Relaxed structures from a DFT study of these cases:
- an O vacancy with added N near the interface of amorphous ZrO2 on amorphous SiO2
- an O vacancy near the interface of amorphous ZrO2 on amorphous SiO2

They can include metastable forms and reference structures, such as a clean host or a free molecule. Learned potentials proposed many of the starting structures, and made any amorphous part.

A periodic cell (NO149Si35Zr40, net moment 1 μB), relaxed in HSE06:
225
Lattice="11 0 0 0 11 0 0 0 24.5741" pbc="T T T"
O 7.037 3.656 0.108
Zr 8.041 7.362 0.128
Si 8.032 2.359 0.203
Zr 3.265 10.738 0.288
O 0.75 8.648 0.478
O 1.194 3.278 0.583
O 7.084 1.219 0.928
Zr 4.333 7.579 0.95
O 9.336 2.806 1.089
Zr 10.617 4.678 1.171
O 1.554 0.251 1.344
O 6.244 8.021 1.27
Zr 10.786 10.257 1.275
O 8.73 5.772 1.379
O 9.03 8.688 1.457
Zr 7.314 10.09 1.54
O 3.953 0.853 1.914
O 3.403 9.253 1.944
O 9.119 0.153 2.037
Zr 2.239 2.138 2.12
O 0.593 5.942 2.374
O 4.186 3.318 2.469
O 3.418 6.685 2.521
Zr 5.683 1.929 2.682
O 5.866 10.806 2.938
O 7.415 2.955 2.965
O 0.227 9.089 3.003
O 0.281 1.688 3.07
Zr 7.834 4.94 3.053
Zr 9.326 1.925 3.16
O 9.814 4.173 3.243
Zr 1.692 7.657 3.332
O 7.624 9.222 3.394
O 1.777 3.667 3.45
O 5.893 5.435 3.526
Zr 9.385 8.288 3.545
Zr 3.714 10.473 3.565
Zr 3.863 4.964 3.659
O 2.603 1.079 4.007
O 8.26 6.636 4.132
O 8.294 0.618 4.449
Zr 0.355 5.057 4.411
O 5.431 1.708 4.64
O 10.928 7.137 4.602
O 2.757 8.813 4.563
O 2.204 6.032 4.685
Zr 6.722 10.199 4.911
Zr 1.173 2.078 5.082
O 4.725 10.231 5.249
O 10.017 2.426 5.273
O 7.559 4.424 5.349
O 3.911 3.92 5.395
Zr 6.571 6.302 5.476
O 6.201 8.264 5.47
O 9.307 8.992 5.489
O 0.34 0.237 5.713
O 4.55 6.335 5.681
O 1.281 3.954 5.891
O 10.133 5.321 6.118
Zr 9.286 0.428 6.197
Zr 4.203 8.423 6.253
Zr 4.512 2.203 6.353
Zr 9.895 7.319 6.513
Zr 8.921 3.707 6.563
O 2.487 1.694 6.708
Zr 2.81 5.23 6.694
O 7.395 10.674 6.776
O 7.942 6.66 7.064
Zr 1.015 10.143 7.219
O 8.442 1.875 7.273
O 0.561 8.127 7.309
O 2.948 9.827 7.272
O 4.961 0.606 7.589
O 6.009 2.878 7.602
O 3.199 7.073 7.603
O 10.001 10.423 7.867
O 3.479 3.747 8.032
O 5.139 8.773 8.006
O 1.266 5.548 8.097
O 0.127 2.98 8.212
Zr 6.845 0.967 8.332
O 8.835 4.281 8.511
O 5.651 5.752 8.492
Zr 1.929 2.289 8.653
O 1.238 0.342 8.822
Zr 7.716 6.039 9.046
Zr 4.012 10.474 9.024
Zr 1.727 7.379 9.063
O 9.724 6.61 9.169
Zr 5.231 3.864 9.286
Zr 10.822 4.648 9.282
Zr 4.83 7.452 9.467
O 8.505 1.038 9.747
O 3.54 1.472 9.674
O 3.148 8.755 9.668
O 6.07 10.476 9.694
O 6.898 7.631 9.918
O 0.426 8.875 9.871
Zr 10.255 10.724 9.855
O 6.115 2.17 10.128
O 3.287 6.3 10.21
O 6.977 4.543 10.288
O 1.473 3.588 10.462
O 0.794 6.158 10.586
Zr 8.08 2.832 10.688
O 9.051 9.301 10.785
O 9.89 3.745 10.968
Zr 10.295 7.596 11.014
N 3.997 3.832 11.112
Zr 7.038 9.399 11.088
O 10.938 0.985 11.159
O 5.06 8.413 11.427
O 3.884 10.69 11.47
Zr 4.201 1.748 11.64
Zr 2.463 5.227 11.684
Zr 0.292 2.672 12.031
O 8.789 6.595 11.951
O 7.282 10.874 12.34
Si 4.146 9.38 12.368
O 2.378 1.933 12.566
O 8.032 2.359 12.57
O 0.347 7.602 12.687
O 5.547 1.715 13.055
O 7.176 8.195 13.113
O 2.861 8.761 13.134
Si 7.079 1.208 13.21
O 0.926 4.393 13.219
O 3.423 5.946 13.283
Si 8.278 7.005 13.404
O 5.149 9.76 13.619
O 0.277 1.932 13.912
Si 1.797 1.453 14.033
Si 10.998 7.525 14.248
O 1.905 10.885 14.181
O 7.618 5.812 14.26
O 9.39 7.729 14.338
Si 6.131 8.685 14.306
Si 2.214 9.365 14.506
O 9.585 4.188 14.585
Si 4.293 6.073 14.627
O 5.333 7.336 14.634
O 7.479 0.922 14.747
Si 0.182 4.571 14.689
O 5.02 4.633 14.841
O 0.367 6.147 14.976
O 0.845 8.676 14.979
O 2.737 2.151 15.122
Si 8.305 4.826 15.354
O 7.055 9.389 15.432
O 3.247 9.277 15.742
Si 7.671 10.841 15.909
O 7.175 3.821 15.957
O 3.503 6.325 16.037
O 0.668 3.859 16.056
Si 5.562 3.894 16.181
O 4.923 2.426 16.441
O 9.211 10.872 16.433
Si 3.38 1.977 16.588
O 8.879 5.683 16.598
O 0.307 1.398 17.043
O 3.134 0.49 17.127
O 6.829 0.255 17.216
Si 3.347 9.91 17.218
Si 0.891 2.907 17.336
O 5.029 4.75 17.466
Si 4.27 6.19 17.463
Si 10.011 0.614 17.639
O 2.491 2.89 17.588
O 5.495 7.226 17.668
O 4.806 9.73 17.809
Si 8.929 5.737 18.2
O 2.388 9.105 18.234
Si 6.165 10.338 18.345
O 9.15 1.747 18.438
O 3.212 6.546 18.63
O 0.176 3.391 18.709
O 10.278 6.468 18.685
O 7.04 9.038 18.749
O 8.733 4.27 18.821
O 7.742 6.57 18.819
O 10.383 10.532 18.785
Si 6.496 7.522 18.897
Si 9.678 3.055 19.242
Si 2.62 7.908 19.307
O 5.957 0.231 19.657
O 1.224 7.563 19.954
Si 10.685 7.187 20.068
O 5.844 7.202 20.337
Si 9.889 10.165 20.287
O 9.878 8.557 20.399
O 3.589 8.42 20.517
O 8.412 10.73 20.612
Si 6.994 0.454 20.861
O 9.609 2.874 20.861
O 7.169 2.038 21.028
O 10.462 6.144 21.295
O 10.902 10.87 21.347
Si 4.673 7.57 21.375
Si 8.314 2.829 21.838
O 3.917 6.258 21.944
O 7.751 4.29 22.221
O 6.303 10.884 22.192
O 5.372 8.446 22.564
Si 0.42 0.309 22.806
O 0.984 1.846 22.813
Si 10.672 6.582 22.843
O 1.037 7.511 22.752
O 5.175 4.2 22.932
O 2.582 4.083 23.005
Si 3.852 5.122 23.114
O 1.714 10.264 23.146
O 8.55 2.051 23.256
O 9.422 7.449 23.335
Si 6.102 9.721 23.257
Si 6.667 4.597 23.393
Si 1.945 2.785 23.747
Si 1.593 8.656 23.705
O 6.761 6.127 23.817
O 10.826 5.373 23.912
O 7.484 9.358 24.029
O 10.417 10.994 24.002
O 3.162 8.602 24.099
O 3.055 1.778 24.369
O 3.897 5.905 24.521
O 5.217 10.285 24.501

A periodic cell (NO149Si35Zr40, charge -1), relaxed in HSE06:
225
Lattice="11 0 0 0 11 0 0 0 24.5741" pbc="T T T"
O 7.02 3.682 0.094
Si 7.99 2.369 0.209
Zr 8.058 7.362 0.154
Zr 3.318 10.789 0.228
O 0.741 8.758 0.535
O 1.246 3.249 0.569
O 7.027 1.247 0.925
Zr 4.331 7.612 0.933
O 9.306 2.805 1.084
Zr 10.624 4.633 1.174
O 1.642 0.283 1.262
O 6.248 8.011 1.26
O 8.75 5.782 1.425
Zr 10.813 10.415 1.391
O 9.008 8.697 1.464
Zr 7.263 10.086 1.526
O 3.958 0.906 1.897
O 3.435 9.278 1.921
O 9.011 0.144 2.023
Zr 2.202 2.106 2.142
O 0.631 5.874 2.347
O 3.433 6.707 2.504
O 4.134 3.374 2.562
Zr 5.641 1.962 2.731
O 0.17 1.403 2.898
O 5.833 10.819 2.948
O 7.381 2.988 2.969
O 0.216 9.125 3.02
Zr 7.884 4.947 3.116
Zr 9.281 1.892 3.158
O 9.81 4.132 3.244
Zr 1.664 7.644 3.311
O 7.568 9.201 3.384
O 1.513 3.466 3.483
Zr 9.358 8.309 3.509
Zr 3.709 10.46 3.546
O 5.958 5.504 3.563
Zr 3.986 5.074 3.725
O 2.537 1.023 3.981
O 8.304 6.653 4.22
O 8.252 0.609 4.445
Zr 0.369 5.006 4.409
O 10.93 7.123 4.529
O 2.754 8.776 4.529
O 2.212 5.989 4.644
O 5.396 1.703 4.672
Zr 6.683 10.19 4.909
Zr 1.172 2.019 5.132
O 10.047 2.367 5.226
O 4.686 10.207 5.249
O 3.884 3.89 5.375
O 7.608 4.421 5.388
O 9.313 9.037 5.44
O 6.183 8.248 5.483
O 4.561 6.295 5.648
Zr 6.609 6.305 5.557
O 0.342 0.174 5.762
O 1.287 3.931 5.903
O 10.152 5.309 6.09
Zr 9.275 0.347 6.179
Zr 4.174 8.405 6.257
Zr 4.508 2.224 6.426
Zr 9.889 7.312 6.422
Zr 8.989 3.654 6.587
O 2.47 1.674 6.718
Zr 2.794 5.181 6.699
O 7.364 10.65 6.763
O 7.99 6.71 7.086
O 8.456 1.826 7.243
O 0.525 8.058 7.286
O 2.907 9.798 7.328
Zr 0.963 10.082 7.295
O 3.145 7.055 7.527
O 4.953 0.575 7.598
O 6.013 2.857 7.636
O 9.923 10.345 7.869
O 3.489 3.703 8.009
O 5.135 8.719 7.994
O 0.083 2.993 8.142
O 1.275 5.495 8.119
Zr 6.837 0.967 8.321
O 8.83 4.27 8.483
O 5.691 5.759 8.456
Zr 1.883 2.274 8.668
O 1.085 0.376 8.833
Zr 7.733 6.009 9.057
Zr 1.749 7.332 9.059
Zr 4.046 10.437 9.065
Zr 10.814 4.623 9.311
O 9.725 6.534 9.268
Zr 5.182 3.902 9.386
Zr 4.874 7.428 9.489
O 3.455 1.37 9.643
O 8.486 1.038 9.744
O 3.181 8.687 9.694
O 6.105 10.431 9.677
O 0.439 8.853 9.808
Zr 10.205 10.729 9.861
O 6.929 7.598 9.954
O 6.072 2.14 10.137
O 3.368 6.19 10.109
O 7.001 4.537 10.303
O 1.381 3.518 10.419
O 0.858 6.15 10.603
Zr 8.027 2.808 10.732
O 9.066 9.273 10.798
O 9.84 3.711 10.979
Zr 10.345 7.582 11.027
N 4.07 3.788 11.108
Zr 7.06 9.382 11.104
O 10.857 0.936 11.229
O 3.93 10.668 11.435
O 5.096 8.386 11.452
Zr 4.199 1.81 11.596
Zr 2.615 5.08 11.621
Zr 0.253 2.648 12.041
O 8.864 6.604 12.037
O 7.288 10.876 12.336
Si 4.177 9.383 12.362
O 2.35 1.917 12.54
O 7.965 2.365 12.615
O 0.351 7.713 12.71
O 5.49 1.661 13.084
O 2.894 8.77 13.139
Si 7.021 1.188 13.228
O 0.942 4.341 13.208
O 7.217 8.209 13.155
O 3.427 5.942 13.257
Si 8.331 7.036 13.469
O 5.175 9.762 13.621
O 0.268 1.899 13.926
Si 1.799 1.449 14.016
O 1.928 10.884 14.207
O 7.651 5.856 14.333
Si 0.032 7.55 14.267
Si 6.136 8.68 14.321
O 9.429 7.766 14.417
O 9.588 4.174 14.548
Si 2.257 9.365 14.514
Si 4.288 6.069 14.594
O 5.332 7.33 14.626
Si 0.191 4.557 14.655
O 7.45 0.896 14.761
O 5.031 4.639 14.832
O 0.384 6.134 14.929
O 0.915 8.654 15.032
O 2.732 2.174 15.101
Si 8.336 4.809 15.364
O 7.031 9.375 15.481
O 3.307 9.291 15.743
Si 7.643 10.835 15.935
O 7.18 3.83 15.97
O 0.646 3.861 16.048
O 3.483 6.321 16.002
Si 5.564 3.913 16.176
O 4.909 2.453 16.452
O 9.181 10.875 16.474
Si 3.364 1.999 16.569
O 8.984 5.591 16.62
O 3.111 0.51 17.105
O 0.281 1.407 17.064
O 6.798 0.272 17.236
Si 3.336 9.933 17.216
Si 0.868 2.919 17.33
Si 4.237 6.209 17.433
O 5.032 4.787 17.454
O 2.47 2.902 17.578
Si 9.984 0.631 17.666
O 5.429 7.281 17.658
O 4.764 9.774 17.878
Si 8.94 5.738 18.212
O 2.354 9.115 18.203
Si 6.139 10.367 18.375
O 9.126 1.78 18.451
O 3.161 6.549 18.593
O 0.155 3.417 18.704
O 10.261 6.498 18.727
O 7.709 6.597 18.687
O 7.01 9.06 18.764
O 10.36 10.565 18.828
O 8.719 4.309 18.913
Si 6.467 7.54 18.863
Si 9.669 3.075 19.268
Si 2.606 7.924 19.278
O 5.937 0.263 19.685
O 1.224 7.606 19.974
Si 10.689 7.214 20.103
O 5.857 7.179 20.315
Si 9.864 10.186 20.326
O 9.869 8.576 20.435
O 3.613 8.431 20.458
O 8.377 10.734 20.633
Si 6.975 0.481 20.888
O 9.618 2.865 20.883
O 7.164 2.065 21.032
O 10.497 6.16 21.323
Si 4.679 7.579 21.338
O 10.848 10.896 21.402
Si 8.313 2.842 21.852
O 3.904 6.282 21.91
O 7.764 4.311 22.219
O 6.284 10.918 22.222
O 5.371 8.469 22.521
Si 0.402 0.345 22.848
O 0.975 1.878 22.8
O 1.037 7.528 22.83
O 5.179 4.24 22.899
Si 10.688 6.583 22.878
O 2.583 4.112 22.982
Si 3.85 5.154 23.089
O 1.695 10.293 23.139
Si 6.125 9.71 23.249
O 8.521 2.054 23.264
Si 6.668 4.626 23.381
O 9.43 7.439 23.353
Si 1.984 2.787 23.712
O 6.769 6.153 23.805
Si 1.567 8.712 23.758
O 10.826 5.352 23.923
O 7.508 9.338 23.998
O 10.432 0.072 24.079
O 3.154 8.649 24.09
O 3.136 1.765 24.213
O 3.894 5.943 24.488
O 5.273 10.241 24.534

A periodic cell (NO149Si35Zr40, charge -1), relaxed in HSE06:
225
Lattice="11 0 0 0 11 0 0 0 24.5741" pbc="T T T"
O 7.025 3.706 0.078
Si 7.986 2.394 0.21
Zr 8.048 7.373 0.161
Zr 3.319 10.803 0.243
O 1.226 3.28 0.571
O 0.761 8.781 0.557
O 7.024 1.281 0.94
Zr 4.325 7.619 0.928
O 9.294 2.827 1.096
Zr 10.602 4.649 1.191
O 6.238 8.018 1.231
O 1.645 0.306 1.273
O 9.014 8.743 1.428
Zr 10.809 10.447 1.404
O 8.723 5.868 1.535
Zr 7.255 10.11 1.51
O 3.977 0.924 1.906
O 3.442 9.303 1.922
O 8.997 0.162 2.024
Zr 2.218 2.131 2.127
O 0.648 5.877 2.326
O 3.446 6.721 2.508
O 4.148 3.404 2.573
Zr 5.649 1.989 2.765
O 0.149 1.412 2.906
O 7.376 3.04 3.019
O 0.198 9.145 3.013
O 5.844 10.826 2.968
Zr 9.251 1.908 3.16
O 9.815 4.144 3.258
Zr 7.893 5.009 3.258
Zr 1.655 7.668 3.289
O 7.524 9.136 3.332
O 1.509 3.467 3.471
Zr 9.334 8.296 3.45
Zr 3.732 10.483 3.547
Zr 4.001 5.104 3.749
O 5.974 5.518 3.7
O 2.526 1.022 3.967
O 8.202 0.606 4.422
Zr 0.381 5.013 4.393
O 8.359 6.673 4.382
O 10.936 7.136 4.463
O 2.746 8.791 4.525
O 2.202 5.999 4.638
O 5.33 1.716 4.681
Zr 6.701 10.103 4.91
Zr 1.146 2.002 5.099
O 10.02 2.349 5.229
O 4.706 10.179 5.255
O 3.87 3.893 5.387
O 9.264 9.098 5.354
O 7.647 4.437 5.51
O 6.171 8.174 5.535
O 0.3 0.172 5.742
O 4.488 6.298 5.659
Zr 6.549 6.226 5.807
O 1.271 3.911 5.885
O 10.182 5.329 6.084
Zr 9.222 0.362 6.153
Zr 4.142 8.393 6.233
Zr 9.85 7.335 6.304
Zr 4.467 2.218 6.448
O 2.425 1.648 6.713
Zr 9.083 3.644 6.658
Zr 2.769 5.17 6.685
O 7.321 10.666 6.753
O 8.081 6.796 7.145
O 8.409 1.845 7.239
O 0.481 8.067 7.226
Zr 0.886 10.109 7.296
O 2.824 9.737 7.412
O 3.152 7.042 7.528
O 4.906 0.557 7.622
O 5.941 2.868 7.669
O 9.854 10.339 7.841
O 3.444 3.686 8.008
O 5.104 8.748 7.977
O 0.051 3.05 8.118
O 1.263 5.514 8.108
O 5.849 5.808 8.163
Zr 6.784 0.993 8.327
O 8.827 4.257 8.562
Zr 1.855 2.263 8.657
O 0.957 0.435 8.805
Zr 1.694 7.396 8.929
Zr 7.794 6.036 9.059
Zr 4.03 10.37 9.076
Zr 5.098 3.999 9.411
Zr 10.844 4.639 9.357
O 9.785 6.504 9.371
Zr 4.915 7.384 9.427
O 3.375 1.289 9.629
O 8.455 1.102 9.739
O 3.202 8.53 9.742
O 0.433 8.912 9.732
O 6.099 10.434 9.695
Zr 10.131 10.778 9.839
O 6.943 7.602 9.927
O 3.734 5.866 9.995
O 6.03 2.181 10.133
O 6.905 4.624 10.293
O 1.374 3.526 10.409
O 1.036 6.25 10.579
Zr 7.985 2.887 10.698
O 9.072 9.267 10.783
O 9.841 3.716 11.008
Zr 10.421 7.639 11.039
Zr 7.06 9.367 11.111
O 10.833 0.92 11.236
N 4.039 3.677 11.156
O 5.122 8.325 11.433
O 3.903 10.578 11.394
Zr 4.207 1.725 11.565
Zr 2.685 5.054 11.595
Zr 0.255 2.626 12.046
O 8.953 6.628 12.051
Si 4.189 9.312 12.339
O 7.348 10.873 12.318
O 2.341 1.839 12.514
O 7.915 2.398 12.571
O 0.386 7.782 12.735
O 5.481 1.584 13.07
O 7.263 8.2 13.148
Si 7.033 1.182 13.199
O 0.987 4.317 13.191
O 3.486 5.942 13.212
O 2.928 8.726 13.165
Si 8.39 7.044 13.476
O 5.213 9.734 13.564
O 0.28 1.883 13.928
Si 1.807 1.409 14.002
O 1.916 10.844 14.214
O 7.704 5.858 14.328
Si 0.068 7.556 14.287
Si 6.171 8.673 14.3
O 9.467 7.781 14.445
O 9.617 4.151 14.52
Si 2.297 9.34 14.534
Si 0.221 4.537 14.63
Si 4.325 6.065 14.565
O 5.372 7.322 14.614
O 7.484 0.907 14.732
O 5.061 4.633 14.805
O 0.405 6.115 14.892
O 2.749 2.143 15.077
O 0.978 8.611 15.089
Si 8.374 4.79 15.349
O 7.049 9.387 15.459
O 3.373 9.305 15.741
Si 7.657 10.849 15.914
O 7.204 3.826 15.953
O 0.669 3.855 16.03
O 3.5 6.317 15.962
Si 5.586 3.914 16.156
O 4.92 2.46 16.434
O 9.187 10.887 16.475
Si 3.376 1.997 16.55
O 9.041 5.546 16.613
O 3.121 0.513 17.103
O 0.292 1.411 17.062
O 6.792 0.279 17.204
Si 3.356 9.939 17.22
Si 0.883 2.922 17.319
O 5.055 4.802 17.425
Si 4.24 6.214 17.402
O 2.485 2.905 17.557
O 5.405 7.31 17.643
Si 9.994 0.64 17.666
O 4.766 9.795 17.92
Si 8.946 5.734 18.201
O 2.358 9.104 18.177
Si 6.161 10.381 18.364
O 9.138 1.79 18.452
O 3.151 6.534 18.557
O 7.685 6.586 18.603
O 0.166 3.429 18.69
O 10.245 6.516 18.734
O 7.031 9.067 18.735
Si 6.468 7.551 18.831
O 10.372 10.575 18.829
O 8.728 4.319 18.932
Si 9.685 3.084 19.269
Si 2.609 7.911 19.252
O 5.978 0.285 19.669
O 1.233 7.594 19.963
Si 10.695 7.221 20.107
O 5.88 7.193 20.296
Si 9.884 10.199 20.33
O 3.623 8.42 20.424
O 9.891 8.591 20.442
O 8.398 10.741 20.642
Si 6.998 0.495 20.885
O 9.643 2.87 20.886
O 7.189 2.077 21.031
O 10.497 6.176 21.333
Si 4.692 7.587 21.315
O 10.868 10.913 21.403
Si 8.335 2.855 21.852
O 3.918 6.291 21.894
O 7.779 4.324 22.205
O 6.289 10.935 22.21
O 5.367 8.489 22.498
O 0.989 1.894 22.804
O 1.027 7.543 22.849
Si 0.412 0.362 22.853
O 5.187 4.252 22.88
Si 10.669 6.609 22.888
O 2.586 4.13 22.982
Si 3.86 5.165 23.076
O 1.704 10.31 23.149
Si 6.121 9.726 23.235
O 8.532 2.072 23.27
Si 6.677 4.64 23.361
O 9.415 7.476 23.35
Si 1.978 2.815 23.725
O 6.783 6.167 23.779
Si 1.57 8.728 23.77
O 10.773 5.379 23.941
O 7.498 9.353 23.992
O 10.44 0.089 24.081
O 3.159 8.662 24.091
O 3.124 1.807 24.267
O 3.906 5.954 24.475
O 5.272 10.27 24.518

A periodic cell (O150Si35Zr40), relaxed in r2SCAN:
225
Lattice="11 0 0 0 11 0 0 0 24.5741" pbc="T T T"
O 5.262 10.177 0.021
Zr 8.131 7.328 0.093
Si 8.061 2.313 0.207
O 7.052 3.622 0.158
Zr 3.27 10.701 0.259
O 0.733 8.602 0.424
O 1.278 3.212 0.551
O 7.089 1.159 0.893
Zr 4.393 7.559 0.932
O 9.386 2.751 1.063
Zr 10.71 4.644 1.15
O 8.832 5.672 1.225
O 1.566 0.234 1.304
O 6.326 7.986 1.31
Zr 10.792 10.218 1.252
O 9.083 8.633 1.468
Zr 7.33 9.999 1.528
O 3.93 0.801 1.905
O 9.135 0.131 2.031
O 3.348 9.163 1.992
Zr 2.244 2.108 2.124
O 4.202 3.278 2.407
O 0.597 5.964 2.387
Zr 5.701 1.874 2.523
O 3.47 6.62 2.485
O 7.443 2.9 2.896
Zr 7.856 4.888 2.876
O 5.822 10.669 2.857
O 0.315 9.074 2.993
O 0.322 1.617 3.078
Zr 9.356 1.893 3.152
O 9.837 4.133 3.217
O 5.922 5.462 3.339
Zr 1.817 7.656 3.312
O 1.742 3.647 3.422
O 7.753 9.308 3.447
Zr 9.485 8.32 3.615
Zr 3.735 10.424 3.611
Zr 3.921 4.91 3.651
O 8.325 6.642 3.87
O 2.717 1.11 4.093
Zr 0.341 5.053 4.412
O 8.348 0.644 4.498
O 5.615 1.576 4.476
O 2.261 5.968 4.647
O 2.848 8.786 4.617
O 0.04 7.141 4.695
Zr 6.694 10.35 4.823
Zr 1.161 2.067 5.085
O 7.513 4.488 5.183
Zr 6.618 6.431 5.205
O 6.071 8.371 5.19
O 9.992 2.406 5.306
O 3.844 3.722 5.315
O 4.681 10.454 5.421
O 0.343 0.169 5.609
O 4.655 6.176 5.639
O 9.459 9.007 5.603
O 1.24 3.918 5.928
Zr 4.453 1.921 6.127
O 10.037 5.272 6.085
Zr 9.374 0.338 6.245
Zr 8.772 3.714 6.444
Zr 4.325 8.395 6.427
Zr 2.832 5.201 6.633
Zr 10.178 7.357 6.616
O 7.422 10.612 6.722
O 2.287 1.505 6.78
O 7.981 6.874 6.801
O 5.997 2.661 7.158
Zr 1.31 10.441 7.24
O 0.726 8.402 7.373
O 8.574 1.826 7.486
O 3.134 9.74 7.477
O 3.216 7.003 7.557
O 4.718 0.71 7.826
O 1.098 5.767 7.826
O 5.529 8.073 7.95
O 3.419 3.756 7.975
O 10.341 10.638 7.985
Zr 6.726 0.784 8.245
O 10.845 2.866 8.406
O 8.629 4.423 8.386
Zr 7.675 6.396 8.693
Zr 1.932 2.477 8.839
O 5.859 5.532 8.98
O 9.708 6.811 9.001
O 1.6 0.349 9.133
Zr 1.849 7.468 9.059
Zr 5.224 3.597 9.188
Zr 10.843 4.81 9.163
Zr 3.814 10.767 9.399
O 8.389 0.209 9.615
O 6.918 2.406 9.58
Zr 8.94 2.419 9.561
O 5.901 10.399 9.572
O 3.35 8.778 9.749
Zr 4.933 7.463 9.825
O 3.64 1.911 9.871
Zr 10.45 10.63 10.002
O 1.485 3.895 10.125
O 7.11 7.741 10.052
O 0.582 8.873 10.053
O 0.756 6.246 10.4
O 3.309 6.308 10.371
O 9.679 3.956 10.725
O 10.291 1.445 10.927
O 5.066 3.725 11.034
Zr 7.256 9.698 10.956
Zr 10.301 7.519 11.068
O 9.314 9.328 11.135
O 4.091 10.978 11.493
O 5.218 8.642 11.559
Zr 3.956 2.279 12.008
Zr 2.183 5.475 11.986
O 8.812 6.556 12.023
O 7.165 0.1 12.263
Si 4.302 9.687 12.432
O 2.104 1.423 12.459
Zr 10.008 2.86 12.517
O 3.019 3.91 12.591
O 8.092 2.47 12.659
O 0.547 7.11 12.691
O 7.279 8.377 13.143
O 2.9 9.163 13.052
Si 7.009 1.394 13.232
O 5.5 1.927 13.226
O 0.415 4.318 13.25
Si 8.319 7.146 13.426
O 3.148 6.455 13.469
O 5.238 9.992 13.739
Si 1.45 1.278 13.899
O 10.912 1.781 13.889
Si 0.121 7.333 14.248
O 9.576 7.835 14.201
Si 6.195 8.832 14.317
O 7.608 6.038 14.36
O 1.328 10.757 14.406
Si 2.189 9.427 14.491
O 9.321 4.117 14.61
O 5.33 7.522 14.624
O 7.487 0.97 14.733
Si 4.175 6.371 14.682
Si 10.932 4.487 14.801
O 4.841 4.886 14.787
O 1.115 8.34 14.949
O 2.437 2 14.992
O 0.194 6.019 15.167
Si 8.116 4.909 15.396
O 7.115 9.439 15.502
O 3.28 9.462 15.677
O 6.951 3.924 15.899
Si 7.673 10.923 15.921
O 4.73 2.517 16.135
O 0.346 3.678 16.114
Si 5.333 4.008 16.056
O 3.485 6.603 16.147
Si 3.232 1.986 16.395
O 9.211 10.913 16.444
O 8.777 5.654 16.664
O 6.824 0.343 17.236
O 3.205 0.572 17.155
O 0.35 1.27 17.197
Si 3.39 9.987 17.189
Si 0.827 2.823 17.389
O 2.428 2.952 17.429
O 4.828 4.745 17.425
Si 4.268 6.268 17.52
Si 9.993 0.544 17.709
O 5.614 7.151 17.689
O 4.854 9.7 17.753
O 2.436 9.188 18.227
Si 8.927 5.705 18.262
Si 6.191 10.344 18.319
O 9.153 1.694 18.517
O 10.316 6.422 18.666
O 3.277 6.646 18.738
O 7.115 9.057 18.686
O 0.194 3.33 18.795
O 10.273 10.398 18.815
O 8.744 4.231 18.873
Si 6.569 7.548 18.92
O 7.81 6.572 18.978
Si 9.685 3.011 19.303
Si 2.628 8.017 19.337
O 5.938 0.163 19.68
O 1.191 7.688 19.91
Si 10.698 7.161 20.051
O 5.847 7.325 20.345
Si 9.82 10.073 20.335
O 9.805 8.461 20.464
O 3.55 8.494 20.607
O 8.361 10.658 20.717
Si 6.948 0.415 20.902
O 9.612 2.833 20.919
O 7.147 2.005 21.038
O 10.567 6.063 21.25
O 10.878 10.807 21.339
Si 4.66 7.597 21.389
Si 8.295 2.788 21.857
O 3.947 6.234 21.906
O 6.223 10.882 22.242
O 7.762 4.258 22.265
O 5.37 8.4 22.63
O 1.119 7.454 22.708
Si 0.416 0.273 22.782
O 0.992 1.809 22.78
Si 10.772 6.5 22.799
O 2.61 4.047 22.96
O 5.192 4.175 22.958
Si 3.865 5.106 23.086
O 1.715 10.228 23.117
O 8.53 1.987 23.259
O 9.503 7.353 23.291
Si 6.115 9.682 23.288
Si 6.677 4.574 23.436
Si 2 2.726 23.69
Si 1.613 8.62 23.673
O 10.962 5.301 23.872
O 6.757 6.106 23.865
O 7.537 9.321 23.989
O 10.414 10.978 23.988
O 3.177 8.59 24.097
O 3.13 1.696 24.244
O 3.888 5.903 24.49
